Formula  Symmetry  Method  Energy above the convex hull [meV per atom]  Cohesive energy E$_{c}$ [eV/atom]  Density ρ [g/cm^3]
Li3In3RhO8  R-3m  r²SCAN  63  4.38  5.84